| crystal | system | functional | remark | optical effective mass along c (undoped host with as many holes in rigid bands) [m_e] | optical effective mass perpendicular to c (undoped host with as many holes in rigid bands) [m_e] |
|---|---|---|---|---|---|
| InAlP2 (P-4m2) with a substitutional Mg concentration of 6.8×10²⁰/cm³ (6.25% of Al lattice sites) | periodically doped ordered alloy, neutral impurities, r2SCAN cell parameters from before doping, excluding SOC | r2SCAN | the same calculation in HSE06 missed its lab check | 0.747 | 0.625 |
| GaAlAs2 (P-4m2) at a substitutional Cd doping level of 1.4×10²¹/cm³ (12.5% of Ga positions) | periodically doped ordered alloy, neutral impurities, r2SCAN cell parameters from before doping, excluding SOC | TASK on r²SCAN geometries | the same calculation in HSE06 missed its lab check | 0.503 | 0.503 |